Calculations on a neutral vacant sulfur site (VS) (site 2 of 4) in Ag₂AlAsS₄ (space group P1) (32-atom simulation cell, with respect to the elemental phases) with vdW-DF (remark: doubtful: it includes the strain energy of another functional's geometry) yield an energy of formation of 1.05 eV.
Calculations on the (010) surface of GaAlSSe2 (space group Cc) (17.2 Å film) with PBEsol yield an EA of 3.98 eV.